{"formula": "Cu2ZnSiTe3S", "sg": "Cm", "case": "(010) surface, ending in Te over Cu", "xc": "r2SCAN meta-GGA", "tensile surface stress τ averaged over in-plane directions [N/m]": 0.3}